Calculated properties

crystal, case, theory, total magnetisation (charge state +2) [μB], total magnetisation (charge state +1) [μB], total magnetisation (charge state 0) [μB], total magnetisation (charge state -1) [μB]
alpha-aluminium oxide, nearest-neighbor Y_Al–Y_Al pair, HSE, 2, 1, 0, 1